{"formula": "Br7HgRb4", "sg": "C2/m", "xc": "r²SCAN+rVV10", "mean Bader charge (Rb) [e]": 0.85, "mean Bader charge (Hg) [e]": 0.70, "mean Bader charge (Br) [e]": -0.59}
{"formula": "LaNi10Si2", "sg": "P4/nmm", "xc": "r2SCAN meta-GGA", "volume [Å³/atom]": 12.1}
{"formula": "BiNi", "sg": "Cmcm", "xc": "r2SCAN meta-GGA", "colour CIELAB (L*)": 81, "colour CIELAB (a*)": 4, "colour CIELAB (b*)": 6, "colour CIELAB (C*)": 7}
{"formula": "Fe4Hf5Ru", "sg": "P4/mmm", "xc": "r2SCAN meta-GGA", "magnetic moment [μB/atom]": 0.00}